Formula & Space group & Theory & Sizes of spin moments (with spin-orbit coupling, Gd) [μB] \\
\hline
Pb2Gd2O7 & Fd-3m & r²SCAN & 6.85 \\